Computed values

Ca2MnO3 in Immm, on the lattice of Ca2CuO3 by r2SCAN => net magnetic moment μ 0.58 μB/atom